Simulation summary

| Crystal | Symmetry | Case | Theory | Remark | Result |
|---|---|---|---|---|---|
| amorphous Ga2O3 | - | reaction Ga-O + H2O → Ga-OH + H-O of one molecule with one Ga-O bond, at one 1.93 Å bond picked for a low transition state, with the attacked Ga bonded to 4 O, and the leaving O to 3 Ga at angles of 93° and 137° to the bond, before the molecule comes | r2SCAN+rVV10 | a learned potential made the glass | q_Bader(attacked Ga) 1.94 e; atoms-in-molecules (AIM) net charge of the leaving oxygen -1.30 e |
| clean silicon (001) 2×1 surface with one germanium atom in the nearest like top-layer site not bonded to the site | - | reaction BH3(g) → BH2* + H* (dissociative adsorption) at the two atoms of one dimer (bare Si and bare Si), surface cell area 2.36 nm² | RPBE//r2SCAN+rVV10 | r2SCAN+rVV10 missed its lab check on barriers | forward reaction barrier from the adsorbed state 0.08 eV; TS energy vs. separated reactants -1.55 eV; backward reaction barrier 0.04 eV |
| Cl loss from MoCl5* to give MoCl4* and Cl* on the Si-terminated (110) facet of Mo3Si already carrying 5.2 I adatoms per nm² | - | 1.35 nm² surface supercell | rev-vdW-DF2 | this method missed its lab check on clean surfaces' barriers; any barrier to entering the layer is left out | apparent activation energy relative to the gas-phase reactant -1.30 eV |
| an O vacancy with added 2 H near the interface of amorphous Al2O3 on amorphous InGa3Zn2O8 | - | 2.6 Å into the amorphous InGa3Zn2O8 from interface 1 | TASK | one site in one model; a metastable level in HSE06; the passivant doesn't stay bonded at the defect; includes a wider rearrangement of the stack; an unsure charge correction; its depth differs with its charge; the same calculation in HSE06 missed its lab check | (+3/+2) charge transition level above the a-InGa3Zn2O8 VBM 1.56 eV |
| gaseous PbO2 | - | name: lead dioxide | binary-encounter-Bethe (BEB) theory on Hartree-Fock orbitals with an ωB97M-V threshold | not checked against measurements; too low, as an outer core shell is left out | maximum total electron-impact ionization cross section 6.37 Å²; electron energy at the ionization cross section maximum 82 eV |
| reaction 4 CuAl2(s) + [CuI]3(g) → AlI3(s) + 7 CuAl(s) | - | - | rev-vdW-DF2 | this method missed its lab check, putting depositions too far uphill | ΔEel for the reaction -4.59 eV; Gibbs free energy of reaction at 200 °C and 1 bar partial pressure of each gas -3.45 eV; Gibbs free energy of reaction at 300 °C and 1 bar partial pressure of each gas -3.22 eV; Gibbs free energy of reaction at 400 °C and 1 bar partial pressure of each gas -3.00 eV |
| nickel on Al sites in the NiAl(110) / Ta-terminated WC-type TaN(0001) coincidence interface | - | Γ = 1/1.51 nm⁻² (antisite atoms), 13:20 surface-cell registry, azimuthal rotation 16.1°, TaN strained 1.5% and -0.6% | RPBE | the same calculation in r2SCAN missed its lab check; an idealized interface, with no sites tried inside the TaN; the conductor would break within itself first | Rice–Wang ΔW_sep per antisite atom, antisite on the TaN fracture surface (negative = embrittling) 1.46 eV |
| GaCl + F⁻ channel of DEA to gaseous GaFCl | - | - | B2GP-PLYP-D3(BJ)//ωB97X-D3(BJ) | not checked against measurements | reaction threshold energy from thermochemistry at 0 K -0.27 eV |
| gaseous Zn(GeH3)Cl | - | name: chloro(germyl)zinc | binary-encounter-Bethe (BEB) theory on Hartree-Fock orbitals with an ωB97M-V threshold | not checked against measurements | total ionisation cross section σ_ion for 12 eV electrons 0.274 Å²; total ionisation cross section σ_ion for 15 eV electrons 1.86 Å²; total ionisation cross section σ_ion for 20 eV electrons 4.48 Å²; total ionisation cross section σ_ion for 30 eV electrons 7.77 Å²; total ionisation cross section σ_ion for 50 eV electrons 10.1 Å²; total ionisation cross section σ_ion for 70 eV electrons 10.4 Å² |
| cubic C | Fd-3m | O_C | HSE06 | - | shortest O–C separation, defect charge -1 1.38 Å; off-center displacement of O (charge state -1) 0.42 Å; shortest O–C separation, defect charge -2 1.35 Å; off-center displacement of O (charge state -2) 0.46 Å |
| CCF on the (111) surface of iridium | - | - | RPBE//rev-vdW-DF2 | the same calculation in rev-vdW-DF2 missed its lab check | formation energy relative to CH4(g), HF(g) and H2(g) 4.25 eV |
| tetragonal As2 Rh2 Sr1 | I4/mmm | crystal structure from r2SCAN | PBEsol + Boltzmann transport with a constant relaxation time | the same calculation in r2SCAN missed its lab check on Hall coefficients for a constant mean free path; the mean Hall coefficient's sign depends on the scattering that is assumed | ordinary low-field Hall coefficient RH for B ∥ a at 295 K (negative for electrons) 0.637 ×10⁻¹⁰ m³/C; low-field ordinary Hall coefficient RH at 295 K for B ∥ c 0.648 ×10⁻¹⁰ m³/C; directionally averaged low-field Hall coefficient R0 at T = 295 K 0.640 ×10⁻¹⁰ m³/C |
| polar orthorhombic (Pca21) Hf0.5Zr0.5O2 with La on 6.25% of the cation sites and compensating vacancies on 1.56% of the O sites | - | single-domain (001) epitaxial film at +3% in-plane biaxial strain, single Hf15Zr15La2O63 SQS, 1 ∥ long axis, 3 ∥ polarization defined relative to the fluorite phase | PBEsol | not checked against measurements | elastic constant C44 70 GPa; elastic constant C55 31 GPa; elastic constant C66 70 GPa |
| bulk Si (Fd-3m) containing Pb_Si defects at a site fraction of 1.56% (7.7×10²⁰ cm⁻³) | - | periodically doped with neutral impurities, r2SCAN cell parameters from before doping, excluding SOC | r2SCAN | not checked against measurements | dopant scattering strength for electrons 0.04 eV from the band edge at scattering vector 0.58 Å⁻¹, as rms matrix element times cell volume 27 eV Å³ |
| amorphous SiO2 with 4.1 OH per nm² | - | band of the Si-O stretch of O bonded to Hf and Si (the lower in wavenumber of 2 such; one mode per cell) at the reacting site after the step O-H* + O-Hf(C5H5)(NMe2)2* → (O)2Hf(C5H5)(NMe2)* + HNMe2 (earlier: HfCp(NMe2)3 binds at O-H and loses NMe2 as HNMe2), 1.5 nm² cell | r2SCAN+rVV10 | one small patch, and a learned potential made the glass; the product may have lower forms | average interatomic distance in the bonds that stretch 1.618 Å; Cartesian IFC between the bonded atoms in the bond direction 25.1 eV/Å²; band composition (share of the assigned motion) 50 % |
| gas-phase electron-impact dissociative ionization C2H3 + e⁻ → H⁺ + C2H2 + 2e⁻ | - | parent molecule: vinyl radical | r2SCAN-D4//ωB97X-D3(BJ) | not checked against measurements | reaction threshold energy from thermochemistry at 0 K 15.41 eV |
| amorphous Al2O3 with 7.2 F per nm² | - | C atom (bonded to 3 H and Si; one of 3 alike) of intact adsorbed SiMe3Cl, coverage 0.90 per nm² | r2SCAN ΔSCF on r2SCAN+rVV10 geometries | not checked against measurements; one small patch, and a learned potential made the glass; the surface is metastable, as it has a lower form | C 1s XPS chemical shift vs. C bonded to 3 H and one Si in gas-phase TMCS 0.16 eV; initial-state part of the C 1s shift (relative to C bonded to 3 H and Si in gaseous SiMe3Cl) 0.99 eV; final-state (screening) part of the C 1s shift (relative to C bonded to 3 H and Si in gaseous SiMe3Cl) -0.83 eV |
| amorphous multicomponent oxide with In, Ga and Zn cations in a mole ratio of 1:4:1 | - | O atom (of a hydroxyl; neighbours Ga at 1.86 Å (which has 4 O), Zn at 2.02 Å (5 O); H at 0.969 Å; 0.97 Å from the defect) at interstitial H (charge +1; as a hydroxyl; nearest metals Ga at 2.3 Å, Zn at 2.5 Å, Ga at 2.5 Å, Ga at 2.5 Å and Zn at 2.8 Å) | HSE06 ΔSCF on r2SCAN geometries | a learned potential made the glass; without the cell's charged background, about 0.2 eV higher per unit of positive charge | XPS chemical shift ΔEb of the O 1s level relative to its mean in the defect-free film 1.41 eV |
| reaction Hacac* → acac* + H* on Al/Co-terminated CoAl(110) | - | Hacac: acetylacetone (enol), acac: acetylacetonate | rev-vdW-DF2 | this method missed its lab check | reaction barrier measured from the adsorbed reactant 0.23 eV; apparent activation energy relative to the gas-phase reactant -1.31 eV |
| W | Im-3m | jump of one solute Al atom into a neighboring W vacancy, 2.74 Å jump with fractional vector 0.5, 0.5, 0.5 | r2SCAN | not checked against measurements | energy barrier Eb 0.69 eV |
| O-vacancy center (2 adjacent O exchanged for 2 N) near the interface in model 2 of the all-amorphous SiO2-on-InGaZnO4 heterostructure | - | 0.5 Å from interface 2 on the amorphous InGaZnO4 side | TASK | one site in one model; a metastable level in HSE06; the glass itself may hold the carrier; the defect moves or rebonds away from this site; includes a wider rearrangement of the stack; an unsure charge correction; the same calculation in HSE06 missed its lab check | (+3/+2) charge transition level above the a-InGaZnO4 VBM 0.58 eV |
| tetragonal (P42/nmc) Hf0.5Zr0.5O2 | - | clamped to the polar phase's (011) plane at -1% biaxial strain, in its own lowest orientation, one quasi-random Hf16Zr16O64 cell | r2SCAN+rVV10 | - | theoretical density 8.357 g/cm3; ω_eff of the polar phonons 154 cm⁻¹ |
| bixbyite In2O3 | Ia-3 | As_O, ground-state structure at each charge state q | r2SCAN | not checked against measurements | relaxation volume in charge state +1 with the Fermi level at the valence band maximum 18.2 Å^3; relaxation volume (charge state +1, electron reservoir at the CBM) 23.6 Å^3; (dE_f/dε_∥)_min over orientations, (001) biaxial strain, tension positive, q = +1, EF = E_VBM -296 meV/%; largest (most positive) strain derivative of the formation energy among defect orientations, (001) biaxial tension, charge state +1, Fermi level at the valence band maximum -8 meV/%; dE_f/dε for uniaxial stress ∥ [110] (ε > 0 in tension, q = +1, EF = E_VBM, min. over orientations) -143 meV/%; maximum strain derivative of the defect formation energy over orientations, uniaxial tension along [110], charge state +1, Fermi level at the VBM 32 meV/% |
| gaseous GeF2 | - | name: difluorogermylene | r2SCAN-D4//ωB97X-D3(BJ) | not checked against measurements | adiabatic ionization energy (AIE) 11.37 eV; VEA 0.70 eV; adiabatic electron affinity 0.86 eV; anion VDE 1.02 eV |